formula, symmetry, method, result
Cs2HgSnTe4, I-42m, "the study of doping limits (r²SCAN+rVV10, against HSE06's band edges)", n-type doping limit below the conduction-band bottom -0.28 eV
platinum(IV) sulfide, P-3m1, "the study of doping limits (r²SCAN+rVV10, against HSE06's band edges)", n-type doping limit below the conduction-band bottom -0.80 eV; p-type doping limit above the valence-band top -1.29 eV
Cu2ZnGeTe2S2, C2, "the study of doping limits (r²SCAN, against HSE06's band edges)", n-type doping limit below the conduction-band bottom 0.63 eV; p-type doping limit above the valence-band top -0.07 eV; higher doping limit 0.63 eV
LiCaBi, Pnma, "the study of doping limits (r²SCAN, against HSE06's band edges)", n-type doping limit below the conduction-band bottom -0.235 eV; p-type doping limit above the valence-band top -1.04 eV
PdV2O6, C2/c, "the study of doping limits (r²SCAN, against HSE06's band edges)", n-type doping limit below the conduction-band bottom -0.22 eV; p-type doping limit above the valence-band top 0.31 eV
NaPr(CO3)2, Pmc21, "the study of doping limits (r²SCAN, against HSE06's band edges)", n-type doping limit below the conduction-band bottom 2.39 eV; p-type doping limit above the valence-band top 1.06 eV
copper barium tin sulfide, Ama2, "the study of doping limits (r²SCAN+rVV10, against HSE06's band edges)", n-type doping limit below the conduction-band bottom 0.58 eV; p-type doping limit above the valence-band top 0.19 eV
kesterite copper zinc tin selenide, I-4, "the study of doping limits (r²SCAN, against HSE06's band edges)", n-type doping limit below the conduction-band bottom 0.17 eV; p-type doping limit above the valence-band top 0.12 eV; lower doping limit 0.12 eV
AgMg2GaTe4, I-42m, "the study of doping limits (r²SCAN+rVV10, against HSE06's band edges)", n-type doping limit below the conduction-band bottom 0.757 eV; p-type doping limit above the valence-band top 0.52 eV
β-mercury(II) chromate, -, "the study of doping limits (r²SCAN, against HSE06's band edges)", n-type doping limit below the conduction-band bottom 0.37 eV; p-type doping limit above the valence-band top 0.95 eV; lower doping limit 0.37 eV
rhombohedral aluminium carbide, R-3m, "the study of doping limits (r²SCAN, against HSE06's band edges)", n-type doping limit below the conduction-band bottom -0.16 eV; p-type doping limit above the valence-band top 0.10 eV; lower doping limit -0.16 eV
MgZn3O4, Cm, "the study of doping limits (r²SCAN, against HSE06's band edges)", n-type doping limit below the conduction-band bottom -1.53 eV; p-type doping limit above the valence-band top 0.25 eV
wurtzite-stannite Cu2CdSiSe4, -, "the study of doping limits (r²SCAN, against HSE06's band edges)", n-type doping limit below the conduction-band bottom 0.689 eV; p-type doping limit above the valence-band top 0.10 eV
CsTm2Cu3Se5, Cmcm, "the study of doping limits (r²SCAN+rVV10, against HSE06's band edges)", n-type doping limit below the conduction-band bottom 1.44 eV; p-type doping limit above the valence-band top 0.00 eV; lower doping limit 0.00 eV
Sr3In2P4, Pnnm, "the study of doping limits (r²SCAN, against HSE06's band edges)", n-type doping limit below the conduction-band bottom -0.49 eV; p-type doping limit above the valence-band top -0.19 eV; lower doping limit -0.49 eV
CsNdHgTe3, Cmcm, "the study of doping limits (r²SCAN+rVV10, against HSE06's band edges)", n-type doping limit below the conduction-band bottom 0.277 eV; p-type doping limit above the valence-band top -0.06 eV
AgZnInSe3, Cm, "the study of doping limits (r²SCAN+rVV10, against HSE06's band edges)", n-type doping limit below the conduction-band bottom 0.04 eV; p-type doping limit above the valence-band top 0.09 eV
AgInTeS, I212121, "the study of doping limits (r²SCAN+rVV10, against HSE06's band edges)", n-type doping limit below the conduction-band bottom 0.12 eV; p-type doping limit above the valence-band top 0.22 eV; higher doping limit 0.22 eV
stannite-type Cu2ZnSiTe4, -, "the study of doping limits (r²SCAN, against HSE06's band edges)", n-type doping limit below the conduction-band bottom 0.667 eV; p-type doping limit above the valence-band top -0.11 eV
MgIn2GeN4, I-42m, "the study of doping limits (r²SCAN, against HSE06's band edges)", n-type doping limit below the conduction-band bottom -1.16 eV; p-type doping limit above the valence-band top 1.32 eV; higher doping limit 1.32 eV
SrZr2O5, Pnma, "the study of doping limits (r²SCAN, against HSE06's band edges)", n-type doping limit below the conduction-band bottom 0.87 eV; p-type doping limit above the valence-band top 1.48 eV
Ga2GeSe, I-42d, "the study of doping limits (r²SCAN+rVV10, against HSE06's band edges)", n-type doping limit below the conduction-band bottom 0.22 eV; p-type doping limit above the valence-band top 0.12 eV; lower doping limit 0.12 eV
Cu2MgO4, I41/amd, "the study of doping limits (r²SCAN, against HSE06's band edges)", n-type doping limit below the conduction-band bottom -0.21 eV; p-type doping limit above the valence-band top 0.53 eV
Dy3NSe3, Pnma, "the study of doping limits (r²SCAN, against HSE06's band edges)", n-type doping limit below the conduction-band bottom -0.79 eV; p-type doping limit above the valence-band top 0.67 eV; lower doping limit -0.79 eV
wurtz-stannite CZSiS, -, "the study of doping limits (r²SCAN, against HSE06's band edges)", n-type doping limit below the conduction-band bottom 1.50 eV; p-type doping limit above the valence-band top 0.15 eV
zinc(II) selenide, -, "the study of doping limits (r²SCAN, against HSE06's band edges)", n-type doping limit below the conduction-band bottom -0.15 eV; p-type doping limit above the valence-band top -0.47 eV
zinc-blende beryllium polonide, F-43m, "the study of doping limits (r²SCAN, against HSE06's band edges)", n-type doping limit below the conduction-band bottom 0.96 eV; p-type doping limit above the valence-band top -0.86 eV; higher doping limit 0.96 eV
ZnBeSi2N4, I-4, "the study of doping limits (r²SCAN, against HSE06's band edges)", n-type doping limit below the conduction-band bottom 0.57 eV; p-type doping limit above the valence-band top 2.01 eV
Ruddlesden–Popper Sr3Ti2O7, I4/mmm, "the study of doping limits (r²SCAN, against HSE06's band edges)", n-type doping limit below the conduction-band bottom -1.34 eV; p-type doping limit above the valence-band top 1.29 eV; lower doping limit -1.34 eV
3R-silver indium oxide, -, "the study of doping limits (r²SCAN, against HSE06's band edges)", n-type doping limit below the conduction-band bottom -0.85 eV; p-type doping limit above the valence-band top -0.38 eV
BaAg2SnS4, I222, "the study of doping limits (r²SCAN, against HSE06's band edges)", n-type doping limit below the conduction-band bottom 0.707 eV; p-type doping limit above the valence-band top -1.00 eV
Cu2HgGeTeSe3, Cm, "the study of doping limits (r²SCAN+rVV10, against HSE06's band edges)", n-type doping limit below the conduction-band bottom -0.05 eV; p-type doping limit above the valence-band top -0.06 eV; lower doping limit -0.06 eV